Simulation summary

| compound | system | functional | remark | reaction energy of the ligand uptake step [eV] |
|---|---|---|---|---|
| Cl-terminated m-HfO2(-111) (9.2 Cl nm⁻²) | reaction Hf(acac)* + Cl* + Hacac(g) → Hf(acac)2* + HCl(g) at a top Hf atom (originally bonded to 4 O and 3 Cl), in-plane supercell area: 1.31 nm2 | ωB97M-V//r2SCAN+rVV10 | not checked against measurements; includes the strain of a crowded layer; may include a rearrangement of the surface | -0.66 |
| fluorinated α-Al2O3(0001), with 15.3 F per nm² | reaction Al(OCH3)* + F* + CH3OH(g) → Al(OCH3)2* + HF(g) at a top Al atom (originally bonded to 3 O and 3 F), 1.37 nm² cell | RPBE//r2SCAN+rVV10 | not checked against measurements; a state may be metastable | 0.72 |